First-principles data

hydroxylated monoclinic HfO2(-111), with 2.3 terminal OH and 2.3 bridging OH per nm², C atom (in C8H24N4Ta; bonded to 3 H and N; one of 8 alike) of the adsorbed product of the step O-H* + Ta(NMe2)5 → O-Ta(NMe2)4* + HNMe2, coverage 0.76 per nm²; r2SCAN ΔSCF on r2SCAN+rVV10 geometries (remark: not checked against measurements; the product may have lower forms); ΔBE(C 1s) referenced to C with 3 H neighbors and one N neighbor in gaseous Ta(NMe2)5: 0.05 eV; initial-state part of the C 1s shift (relative to C bonded to 3 H and N in gaseous Ta(NMe2)5): 0.84 eV; final-state (screening) part of the C 1s shift (relative to C bonded to 3 H and N in gaseous Ta(NMe2)5): -0.79 eV
Ir(111)-(2×2)-O (θ = 1/4, fcc sites), C atom (bonded to 3 H and Al) of intact adsorbed AlMeCl2, θ = 0.98 nm⁻²; r2SCAN ΔSCF on r2SCAN+rVV10 geometries (remark: not checked against measurements; at best metastable, as a reacted form is lower); core-level C 1s binding-energy shift (relative to C bonded to 3 H and Al in gaseous AlMeCl2, after adding the adsorbate-free surface's work function): -1.94 eV; initial-state part of the C 1s shift (relative to C bonded to 3 H and Al in gaseous AlMeCl2, after adding the adsorbate-free surface's work function): -0.46 eV; final-state (screening) part of the C 1s shift (relative to C bonded to 3 H and Al in gaseous AlMeCl2, after adding the adsorbate-free surface's work function): -1.48 eV
hydroxylated anatase TiO₂(001) slab with 4.7 terminally bound OH per nm² of surface, C atom (in C6H15O3Ti; bonded to 2 H, O and C; one of 3 alike) of the adsorbed product of the step O-H* + Ti(OEt)4 → O-Ti(OEt)3* + EtOH, θ = 0.78 nm⁻²; HSE06 ΔSCF on r2SCAN+rVV10 geometries (remark: not checked against measurements; the real surface's full reconstruction is left out; the product may have lower forms); core-level C 1s binding-energy shift (relative to C bonded to 2 H, O and C in gaseous Ti(OEt)4): -0.01 eV
amorphous SiO₂ surface with OH at an areal density of 4.1 nm⁻², C atom (in C6H14NSi; bonded to 3 H and Si; one of 2 alike) of the adsorbed product of the step O-H* + SiMe3(NC4H8) → O-SiMe2(NC4H8)* + CH4, θ = 0.69 nm⁻²; r2SCAN ΔSCF on r2SCAN+rVV10 geometries (remark: not checked against measurements; one small patch, and a learned potential made the glass; the surface is metastable, as it has a lower form; the product may have lower forms); core-level C 1s binding-energy shift (relative to C bonded to 3 H and Si in gaseous SiMe3(NC4H8)): 0.33 eV